Within DFT (PBEsol), Co7Ni2Cu (P3m1) (-1.2% uniaxial strain along [0001]) is found to have a magnetic moment of 1.22 μB/atom. Ba₃Ta₂O₃S₄ (P6₃, hexagonal) was studied in DFT (PBEsol), where its ΔE_f equals -2.22 eV/atom. Within LAK, wolframite-type indium tantalate (remark: doubtful) is found to have a hole effective mass m_h* harmonically averaged over directions of 2.086 m₀. Na2InFeO4 (P2/m) was studied in r2SCAN meta-GGA, where its mean distance between the indium site and the 6 closest atoms equals 2.180 Å.